At the HSE06-D3(BJ) on r2SCAN+rVV10 geometries level, 2L H-MoTe₂ (parallel, AbA BcB → AbA CaC sliding) (under +2% biaxial strain, stacking listed bottom to top, anions in uppercase) (remark: not checked against measurements) shows a change in electrostatic potential difference across the slab (vacuum above minus vacuum below) of 121.2 mV and a reversible 2D polarisation P⊥ (half the absolute change in perpendicular dipole moment per unit area) of 0.537 pC/m.
According to HSE06-D3(BJ) on r2SCAN+rVV10 geometries, an antiparallel bilayer of MgCl2 on H-MoTe2 sliding from AbA BaC to AbA CbA stacking (stacking order: bottom → top, anions: uppercase, in-plane lattices: strained to match) (remark: not checked against measurements) has a change in electrostatic potential difference across the slab (vacuum above minus vacuum below) of 23.3 mV and a reversible 2D polarisation P⊥ (half the absolute change in perpendicular dipole moment per unit area) of 0.103 pC/m.
According to HSE06-D3(BJ) on r2SCAN+rVV10 geometries, an antiparallel bilayer of HfSe2 sliding from AbC AcB to AbC BaC stacking (at -2% biaxial strain, sites lettered from the bottom, anions in capitals) (remark: not checked against measurements) has a change in electrostatic potential difference across the slab (vacuum above minus vacuum below) of -124.9 mV and a reversible 2D polarisation P⊥ (half the absolute change in perpendicular dipole moment per unit area) of 0.553 pC/m.
According to HSE06-D3(BJ) on r2SCAN+rVV10 geometries, a bilayer of MoSSe (Se-Mo-S from the bottom) on WSe2 sliding from AbA BaB to AbA CbC stacking (stacking order: bottom → top, anions: uppercase, in-plane lattices: strained to match) (remark: not checked against measurements) has a change in electrostatic potential difference across the slab (vacuum above minus vacuum below) of 7.9 mV and a reversible 2D polarisation P⊥ (half the absolute change in perpendicular dipole moment per unit area) of 0.035 pC/m.